alpha-CdP₂, point defect Fe_Cd, 1 in 8 by DFT (PBEsol) -> energy of substitution 1.20 eV
orthorhombic Sc₄Sb₃Se (space group No. 65) by DFT-LDA -> mean density of states in a window of roughly ±0.4 eV centred on E_F 0.374 states/eV per atom
triclinic VTi₂ZrS₈ (space group No. 2), neutral point defect Tiᵢ, 36-atom cell, from the pure elements by DFT (PBEsol) -> defect formation enthalpy ΔH_f -4.30 eV
HfTiSe3Te (space group Pm), sheet, 1 layer by rVV10 -> E_f -0.95 eV/atom
tetragonal RbCsH₂Br₄ (space group No. 97) by DFT (PBEsol) -> bulk modulus K 12 GPa
tetragonal Cu₂Pt₃Mo (space group No. 123), (101) slab, 10.7 Å film by HISS -> mean density of states in a window of roughly ±0.2 eV centred on E_F 0.384 states/eV per atom
NbRh5, (100) film, about 8 Å thick, with Ta for the outermost Nb by rev-vdW-DF2 -> mean density of states in a window of roughly ±0.2 eV centred on E_F 1.377 states/eV per atom
LaIn3Bi2 (space group C2/c) by PET-OMat-S (machine-learned potential) -> E_f -0.31 eV/atom
orthorhombic WZrMn₂O₈ (space group No. 65), (010) slab, 10.5 Å film by r2SCAN+rVV10 (remark: not the ground state) -> EA 5.68 eV
orthorhombic Sn₃NiFe₂ (space group No. 65) by HSE06 hybrid DFT (remark: doubtful: the cell isn't fully relaxed) -> total magnetic moment per atom 0.90 μB per atom
Rb2MnF4 (space group C2/m) by r2SCAN meta-GGA -> highest spin magnetic moment among all atomic sites 4.577 Bohr magnetons
monoclinic AlInPAs (space group No. 8), (010) slab, 6.1 Å film by WC -> EA 4.72 eV